r²SCAN+rVV10 with HSE06 band edges predicts that Sb_Bi in bismuth pentafluoride (BiF5) [No. 87] has a spectral width of the emission at T = 300 K (e⁻ capture, initial q = +1) of 0.79 eV. r²SCAN+rVV10 with HSE06 band edges predicts that Te_Cd in hexagonal cadmium telluride has a spectral width of the emission at T = 300 K (e⁻ capture, initial q = +1) of 0.36 eV. r²SCAN with HSE06 band edges predicts that F on O's site in clinopyroxene MgGeO3 [C2/c] (site 8f at 0.12 0.26 0.12) has a luminescence band width at 300 K for capture of a hole by the defect with charge 0 of 0.87 eV. r²SCAN+rVV10 with HSE06 band edges gives F_O in MoZnTeO6 [No. 18] (Wyckoff 4c, x = 0.22, y = 0.67, z = 0.11) a luminescence band width at 300 K for capture of a hole by the defect with charge 0 of 0.66 eV. r²SCAN+rVV10 with HSE06 band edges predicts that F vacancy in BaTe2F10 [C2/c] (site 8f at 0.17 0.1 0.46) (remark: further charges may be stable) has a luminescence band width at 300 K for capture of a hole by the defect with charge -1 of 0.68 eV. r²SCAN with HSE06 band edges predicts that Fe_Sc in AlScTeO6 [No. 163] has a luminescence band width at 300 K for capture of a hole by the defect with charge -1 of 0.59 eV. r²SCAN+rVV10 with HSE06 band edges gives Li_Cd in ordered Mg0.25Cd0.25Zn0.5Se [No. 121] (remark: further charges may be stable) a spectral width of the emission at T = 300 K (e⁻ capture, initial q = 0) of 0.38 eV. r²SCAN with HSE06 band edges gives Al_Si in GaLiSi2O6 clinopyroxene [No. 15] (remark: The perfect crystal gains by a distortion that a defect or a carrier set off in another calculation, so it is probably unstable at 0 K, and these numbers are for the undistorted form) a spectral width of the emission at T = 300 K (e⁻ capture, initial q = 0) of 0.80 eV. r²SCAN with HSE06 band edges gives K on Ba's site in BaSb2O6 [P-31m] a spectral width of the emission at T = 300 K (e⁻ capture, initial q = 0) of 0.69 eV. DD-RSH-CAM predicts that Zr_Y in ScY3O6 [No. 148] has a luminescence band width at 300 K for capture of a hole by the defect with charge 0 of 0.74 eV. r²SCAN with HSE06 band edges predicts that N_O in natrotantite (Ta4Na2O11) (site multiplicity 18, Wyckoff letter e, coordinates 0.75 0 0.25) (remark: further charges may be stable) has a spectral width of the emission at T = 300 K (e⁻ capture, initial q = 0) of 0.67 eV. r²SCAN with HSE06 band edges predicts that Al_Zr in ZrBaN2 [No. 129] has a spectral width of the emission at T = 300 K (e⁻ capture, initial q = 0) of 0.41 eV. r²SCAN with HSE06 band edges predicts that Zr_i in Zr3SiO8 [No. 121] (remark: further charges may be stable) has a luminescence band width at 300 K for capture of a hole by the defect with charge +2 of 0.53 eV. r²SCAN+rVV10 with HSE06 band edges predicts that Te on Zn's site in Cd4ZnTe5 [R3m] has a luminescence band width at 300 K for capture of a hole by the defect with charge -1 of 0.42 eV. r²SCAN with HSE06 band edges gives La_Li in ferroelectric LN (remark: further charges may be stable) a spectral width of the emission at T = 300 K (e⁻ capture, initial q = +3) of 0.66 eV. r²SCAN with HSE06 band edges predicts that F_O in barium tungstate (BaWO4) [No. 14] (site multiplicity 4, Wyckoff letter e, coordinates 0.14 0.75 0.71) (remark: further charges may be stable) has a luminescence band width at 300 K for capture of a hole by the defect with charge 0 of 0.67 eV. r²SCAN with HSE06 band edges predicts that Cl_O in AlLu3O6 [No. 36] (site 4a: 0 0.46 0.71) has a luminescence band width at 300 K for capture of a hole by the defect with charge 0 of 0.75 eV. r²SCAN with HSE06 band edges predicts that Ti_i in sinoite (disilicon dinitride oxide) has a luminescence band width at 300 K for capture of a hole by the defect with charge +1 of 0.61 eV. r²SCAN+rVV10 with HSE06 band edges predicts that F_Te in ordered Cd0.25Zn0.75Te [No. 215] has a spectral width of the emission at T = 300 K (e⁻ capture, initial q = 0) of 0.44 eV. r²SCAN with HSE06 band edges gives Sn_Ba in SnTiBa2O6 [No. 225] (remark: further charges may be stable) a spectral width of the emission at T = 300 K (e⁻ capture, initial q = +2) of 0.73 eV. r²SCAN with HSE06 band edges predicts that Zn_Sc in Sc2KF7 [No. 65] (remark: further charges may be stable) has a spectral width of the emission at T = 300 K (e⁻ capture, initial q = 0) of 1.01 eV. r²SCAN+rVV10 with HSE06 band edges predicts that V on Zn's site in Cd3ZnTe4 [P-43m] has a spectral width of the emission at T = 300 K (e⁻ capture, initial q = +1) of 0.27 eV. r²SCAN with HSE06 band edges gives Sb_Ge in ordered Ge0.5Si0.5S2 [No. 82] a luminescence band width at 300 K for capture of a hole by the defect with charge 0 of 0.48 eV. r²SCAN with HSE06 band edges predicts that Nb_U in potassium uranate (K2UO4) [No. 139] has a spectral width of the emission at T = 300 K (e⁻ capture, initial q = 0) of 0.68 eV.